Q: What does WC give for Sc2GaN3 in P-3m1 (at 3 GPa)?
A: The calculated band-gap energy is 0.72 eV.

Task: estimate the DFT (r2SCAN) result for trigonal scandium aluminum nitride (Sc2AlN3) in P-3m1, #164 (P-3m1 ordering, 33% unlike pairs).
Answer: average volume per atom 10.3 Å³/atom

Q: What does DFT-LDA give for rhombohedral Hg-Pb compound HgPb in R-3m, #166?
A: The average volume per atom is 25.8 Å³/atom.

Task: estimate the PW91 result for tetragonal ordered Zr0.25Ti0.75O2 in P-4m2, #115 ((001) in-plane biaxial strain of +1.2%).
Answer: calculated band-gap energy 1.98 eV

Q: What does rigid-ion Morse (force field) give for NiCoO2 in R-3m (+2.25% biaxial strain in the (0001) plane, other dimensions held)?
A: The elastic strain energy is 5.986 meV atom⁻¹ and the average in-plane stress (tensile positive) is 3.052 GPa.

Task: estimate the PBE+D3(BJ) result for tetragonal CuBr (copper(I) bromide) in P4/nmm, #129 (lattice parameters set to CuI values).
Answer: mean nearest-neighbour distance 2.530 Å and average distance from the Br site to its 4 nearest neighbors 2.530 Å

Task: estimate the DFT (PBEsol) result for monoclinic ordered ZrGe0.5Si1.5 in C2, #5 (lattice parameters set to Ti2GeSi3 values).
Answer: calculated band-gap energy 0.00 eV

Q: What does HSE06@PBE give for hexagonal SiO2 (silica) in P6322, #182?
A: The calculated band-gap energy is 7.25 eV.
Experiment gives SiO2 (α-quartz, P3121) a band gap of 8.9 eV.

Q: What does WC give for orthorhombic mercury indium gallium telluride (HgInGaTe4) in Aem2, #39 (remark: doubtful: it includes the strain energy of another functional's geometry)?
A: The E_form is -0.25 eV atom⁻¹.

Q: What does DFT (PBE) give for cubic ordered Ga0.25Al0.75N in P-43m, #215?
A: The average volume per atom is 10.9 Å³/atom.

Q: What does DFT (PBE) give for orthorhombic strontium tin titanium oxide (Sr2SnTiO6) in Pmm2, #25?
A: The E_form is -2.64 eV atom⁻¹.

Q: What does DFT (PBEsol) give for orthorhombic V2O5 (vanadium pentoxide) in Pmm2, #25?
A: The E_form is -2.20 eV atom⁻¹.
When V2O5 (Pmmn) is measured, the formation enthalpy is -1551.3 kJ/mol (298 K).